Calculated properties

| Formula | System | Method | Remark | Energy of adsorption, negative when adsorption is favorable [eV] |
|---|---|---|---|---|
| MeOH adsorbed on α-quartz SiO2(0001) with 9.7 geminal silanols per nm² | 0.70 intact molecules per nm² | CCSD(T)-corrected RPA+rSE//r2SCAN+rVV10 | this method missed its lab check | -0.55 |